Co2Pt3Ni (P-3) by hybrid DFT (HSE06) (remark: doubtful: the cells may be in different spin or electronic states, so their differences needn't come from the stated change) => density of states within about 0.4 eV of the Fermi level 0.355 states/eV per atom, spin polarisation near the Fermi level -22.74 %, largest spin moment on one atom 2.302 μB
B2FeMn2 (P4/mbm, #127), V(Mn)[0], 40-atom host supercell by DFT (r2SCAN) => density of states within about 0.4 eV of the Fermi level 0.504 states/eV per atom, spin polarisation near the Fermi level 26.55 %, net spin moment of the cell 49.93 μB, largest spin moment on one atom 2.512 μB
TaFeAs (Pnma), Mo substituting for Ta, 1 in 8 by DFT (LDA) => density of states within about 0.4 eV of the Fermi level 0.625 states/eV per atom
GaIr2 (P2/m, #10), Pd(Ir) (next to 6 Ga and 7 Ir), 1 of 16 replaced by DFT (PBEsol) => density of states within about 0.4 eV of the Fermi level 0.552 states/eV per atom